Calculated properties

When the reaction [C6H4N3]* + Hf(NMe2)4 → NMe2* + [C6H4N3]Hf(NMe2)3 (Hf(NMe2)4 = tetrakis(dimethylamido)hafnium) at a full inhibitor layer of benzotriazole (bound by benzotriazole + OH* → C6H4N3* + H2O; 2.1 per nm²) on amorphous SiO<sub>2</sub> with 4.1 OH per 100 Å² of surface (cell footprint 1.45 nm², gas pressure set to 10 Pa) is calculated with transition-state theory on ωB97M-V//r2SCAN+rVV10 (remark: not checked against measurements; an unconfirmed saddle; one patch of a glass that a learned potential made; the slab has a lower form; with estimated vibrations), the log10 of net reaction events per site per second at 150 °C, disregarding competing reactions is -0.7, the log10 of net reaction events per site per second at 250 °C, disregarding competing reactions is -1.5 and the log10 of net reaction events per site per second at 350 °C, disregarding competing reactions is -2.0.
When the loss of O⁻ from AsO<sub>2</sub>H on gas-phase electron attachment to leave neutral As(O)H is calculated with B2GP-PLYP-D3(BJ)//ωB97X-D3(BJ) (remark: not checked against measurements), the 0 K thermochemical threshold energy is 2.21 eV.
When a C atom (in CHO2; bonded to H and 2 O) of reacted HCOOH (split into CHO2 (on In and Zn) and H (on O)) on InGaZnO<sub>4</sub> (amorphous, bare surface) (coverage = 0.86/nm2) is calculated with r2SCAN on r2SCAN+rVV10 geometries (remark: one small patch, and a learned potential made the glass; other products may be lower; less sure, as electrons probably drifted into a level that the hole pulls down), the atoms-in-molecules (AIM) charge on C with the core vacancy present and its charge counted is 0.51 e and the increase in the adsorbate's Bader electron population with the core hole (an overestimate of the charge transfer) is 0.36.
We ran RPBE on the Sc<sub>i</sub> defect in orthorhombic ScSi (Cmcm) (remark: the same calculation in r2SCAN missed its lab check on diffusion in compounds) and found that its migration energy along a is 0.71 eV, its E<sub>a</sub> for diffusion ∥ a, including the formation energy, stoichiometric material at 300 °C is 6.29 eV, its activation energy for migration along [010] is 1.51 eV, its activation energy Q for diffusion ∥ b, defect formation energy plus migration barrier, stoichiometric compound at 300 °C is 7.09 eV, its activation energy for migration along [001] is 0.77 eV and its Q∥c (formation plus migration), stoichiometric crystal at 300 °C is 6.35 eV.
When CH<sub>3</sub>OH(ads) → CH<sub>2</sub>OH(ads) + H(ads) on the Co(0001) surface is calculated with optB88-vdW//rev-vdW-DF2 (remark: the same calculation in rev-vdW-DF2 missed its lab check), the E<sub>a</sub> from the adsorbed reactant is 0.97 eV and the transition-state energy relative to the gas-phase reactant is 0.35 eV.
We ran harmonic transition-state theory on optB88-vdW//rev-vdW-DF2 on the reaction Ir(EtCp)(CO)2* → Ir(cyclo[C(CHCH3)CHCHCHCH])(CO)2* + H* on Ir(111) (remark: the same calculation in rev-vdW-DF2 missed its lab check on barriers) and found that its log10 of the rate constant of the forward reaction in s⁻¹ at 200 °C is 8.5, its log10 of the rate constant of the forward reaction in s⁻¹ at 300 °C is 9.3, its log10 of the rate constant of the forward reaction in s⁻¹ at 400 °C is 9.9, its log10 k<sub>b</sub> (s⁻¹ per site, unit coverages) at 300 °C is 4.2 and its common logarithm of the reaction probability per molecule striking the surface from the gas at 300 °C is 0.0.
When heavily P-doped 4H-SiC (P6_3mc) with 2.08% substitution on the Si sublattice (1.0×10²¹ cm⁻³) (dopants: neutral and periodic, site: quasi-cubic, neighbors: 4 C, lattice: undoped r2SCAN, site symmetry: 3m, SOC: off) is calculated with HSE06 on r2SCAN geometries (remark: not checked against measurements; another form is close in energy, and other methods may prefer it), the impurity scattering potential for electrons (rms matrix element times cell volume) at q = 1.18 Å⁻¹ and 0.00 eV from the conduction band edge is 19 eV Å³.
We ran r2SCAN+rVV10 on a single molybdenum atom on the (100) face of rhodium (remark: this method missed its lab check on metal adatoms; the program warned about an electronic state) and found that its adatom binding energy relative to the free atom (negative = bound) is -5.425 eV.
When CH<sub>2</sub>(ads) → CH(ads) + H(ads) on the Mo(321) surface is calculated with optB88-vdW//rev-vdW-DF2 (remark: the same calculation in rev-vdW-DF2 missed its lab check), the E<sub>a</sub> from the adsorbed reactant is 0.41 eV.
We ran r2SCAN on polar orthorhombic Hf<sub>0.5</sub>Zr<sub>0.5</sub>O<sub>2</sub> (space group 29) with cation-site Ga at 6.25% and compensating O vacancies on 1.56% of the O sublattice ((001) film biaxially strained by +1%, one Hf<sub>15</sub>Zr<sub>15</sub>Ga<sub>2</sub>O<sub>63</sub> SQS, P reversal in 32 f.u., lowest path found, path unconstrained) (remark: not checked against measurements; the path passes a structure below both polar states) and found that its ferroelectric switching barrier is 13.1 meV per formula unit.
When an O atom (bonded to 1 In and 2 Ga; 3.94 Å from the defect) at interstitial H (charge -1; as a hydroxyl; nearest metals Ga at 2.3 Å, In at 2.4 Å, In at 2.4 Å, Zn at 2.5 Å and Ga at 2.5 Å) in a-InGaZnO (In:Ga:Zn = 2:2:1) is calculated with LAK on r2SCAN geometries (remark: such values missed their lab check; a learned potential made the glass; it may ionize in a larger cell; metals trap two of the electrons, and in HSE06 such forms are almost never as stable as charge +1), the C_Q (e²qQ/h) of ¹⁷O is 5.35 MHz.
When the gas-phase dissociative ionization e⁻ + In(tBu)3 → In(tBu)2⁺ + tBu + 2 e⁻ is calculated with PBE0-D3(BJ)//ωB97X-D3(BJ) (remark: not checked against measurements), the 0 K thermochemical threshold energy is 7.35 eV.
We ran PBE0-D3(BJ) on r2SCAN+rVV10 geometries on the reaction Si-C + HF → Si-F + H-C of one molecule with one Si-C bond in amorphous SiBCN with 8 at.% H (Si<sub>28</sub>B<sub>24</sub>N<sub>54</sub>C<sub>8</sub>H<sub>10</sub> model) (one 1.82 Å Si-C bond singled out for a low TS, attacked Si center bearing 3 N and 1 C, outgoing C attached to 1 B and 2 Si with its other bonds 106° and 133° from the one that breaks) (remark: barely checked against measurements; the glass is a bond-switching model; other bonds change too; this glass's gap and easiest reactions may be those of defects; probably about 0.2 eV too low, to judge by coupled cluster on molecules; the attacked bond doesn't fully break; counted from a lower form of the glass) and found that its barrier height ΔE‡ relative to the infinitely separated molecule and glass is -0.40 eV.
We ran transition-state theory on ωB97M-V//r2SCAN+rVV10 on the reaction CHO2* + H2 → HCOOH + H* at a full inhibitor layer of HCOOH (bound by HCOOH + OH* → CHO2* + H2O; 4.5 per nm²) on amorphous Al<sub>2</sub>O<sub>3</sub> with 7.2 OH per 100 Å² of surface (cell footprint 1.11 nm², gas pressure set to 10 Pa) (remark: r2SCAN+rVV10 missed its lab check on layers' densities and losses; one patch of a glass that a learned potential made; the slab has a lower form) and found that its activation energy for reaction out of the adsorbed state from the Arrhenius equation at 250 °C is 1.64 eV, its log10 of the rate constant from the adsorbed state in s⁻¹ at 250 °C is -4.8, its log10 of the backward rate constant (s⁻¹) at 250 °C is 10.4, its Arrhenius-form activation energy for release of the gaseous product from the surface at 250 °C is 0.85 eV, its log10 of the desorption rate constant of the gaseous product in s⁻¹ at 250 °C is 8.9 and its log10 of the reaction probability at 250 °C is -19.2.
When the reaction SiCl2(g) → SiCl2* (addition to dangling bonds; the Si atom bridges the two sites) at neighbouring atoms of two dimers in one row (bare Si and bare Si) on clean Si(001)-2x1 (lateral cell area of 2.36 nm²) is calculated with r2SCAN+rVV10 (remark: a state with two lone dangling bonds may have a lower, spin-polarized form), the ZPE correction to the reaction energy, separated reactants → product is 0.07 eV.
When an In atom (bonded to 6 O; 3.81 Å from the defect) at interstitial H (charge -1; as H on metal; nearest metals In at 2.0 Å, In at 2.0 Å, Zn at 2.4 Å, Zn at 2.8 Å and In at 3.6 Å) in a-InGaZnO (In:Ga:Zn = 5:1:3) is calculated with r2SCAN (remark: not checked against measurements; a learned potential made the glass; usually not the lowest form at this charge; without the cell's charged background, about 0.2 eV higher per unit of positive charge; with the core hole its sign may differ), the initial-state In 1s core-level binding energy shift relative to the In average in the defect-free film is -0.13 eV and the In 1s binding energy shift without final-state effects, relative to the same atom in the absence of the defect is 0.09 eV.
When thermal ALD of Ru on Ru(0001) from RuF5, then B2H6 (doses: 10 Pa for 2 s then 100 Pa for 10 s, with 5 s purges) is calculated with a mean-field microkinetic model on RPBE//rev-vdW-DF2 (worse than guessing on published processes) (remark: this model missed its lab check; self-limited growth), the net Ru GPC at 300 °C is 5.0 atoms/nm² and the net Ru GPC at 400 °C is 6.5 atoms/nm².
We ran ωB97M-V/SMD//B3LYP-D4 on the aqueous cleavage of the Si-N bond of Si(NH2)3-NHSiH3 (a cluster model of silicon nitride) by water (helped by NH4⁺) (associative attack at 1 molar etchant, with 3 more water molecules included explicitly) (remark: this method missed its lab check) and found that its product complex (PC) electronic energy relative to infinitely separated reactants is -137.6 kJ/mol.
We ran r2SCAN+rVV10 on polar orthorhombic ZrO<sub>2</sub> (space group 29) with cation-site Ba at 3.12% and compensating O vacancies on 1.56% of the O sublattice ((111) film, +3% biaxial strain, one Zr<sub>31</sub>BaO<sub>63</sub> SQS) (remark: not checked against measurements) and found that its orientationally averaged static dielectric constant, clamped cell is 30.8, its static dielectric constant perpendicular to the film plane at constant strain is 29.5, its one third of the trace of the optical dielectric tensor is 4.99, its clamped static relative permittivity along a (long axis) is 23.3, its clamped static relative permittivity along b is 31.8 and its static dielectric tensor component ε<sub>33</sub> at fixed strain, with 3 along the polar axis c is 37.2.
We ran rev-vdW-DF2 on MoH2Cp adsorbed on Si-terminated hexagonal MoSi2(10-11) and found that its minimum adsorbate–surface Mo–Si distance is 2.52 angstrom, its nearest-neighbour distance from adsorbate Mo to surface Mo is 3.06 angstrom, its minimum adsorbate–surface H–Mo distance is 1.92 angstrom, its longest Mo–C bond in the adsorbed species is 2.34 angstrom, its carbon–carbon bond length in the adsorbate is 1.43 angstrom and its longest Mo–H bond in the adsorbed species is 1.81 angstrom.
When the gas-phase ion-pair formation e⁻ + MoOCl(NEtMe) → MoOCl⁻ + NEtMe⁺ (rearranged) + e⁻ is calculated with PBE0-D3(BJ)//ωB97X-D3(BJ) (remark: not checked against measurements; a ground state's spin is unsure), the 0 K thermochemical threshold energy is 7.28 eV.
We ran ωB97M-V//ωB97X-D3(BJ) on the gas-phase dissociative electron attachment e⁻ + IrCp(PMe3) → Ir(PMe3)⁻ + Cp (remark: not checked against measurements; a ground state's spin is unsure) and found that its 0 K thermochemical threshold energy is 3.38 eV.
When the [SnCl<sub>2</sub>(H<sub>2</sub>O)<sub>4</sub>]²⁺ complex in water (octahedral, S = 0) is calculated with ωB97M-V/SMD//B3LYP-D4 with no outer waters, the ε<sub>HOMO</sub> is -11.581 eV, the lowest virtual orbital energy ε<sub>L</sub> (possibly a diffuse state) is -1.112 eV, the continuum solvation free energy ΔG<sub>solv</sub> is -1057.0 kJ/mol and the dipole moment μ about the centre of mass is 18.93 D.
When P on Si's site with added H near the interface of HfO2/SiO2 on Si0.75Ge0.25(001) strained to Si (3.1 Å below interface 1 on the Si<sub>0.75</sub>Ge<sub>0.25</sub> side, top SiO<sub>2</sub>/Si<sub>0.75</sub>Ge<sub>0.25</sub>(001) interface) is calculated with HSE06 (remark: one site in one model; the passivant doesn't stay bonded at the defect; not checked against measurements), the passivation reaction energy relative to H<sub>2</sub> molecules, with the Fermi level at Si<sub>0.75</sub>Ge<sub>0.25</sub> midgap (negative if exothermic) is 0.62 eV.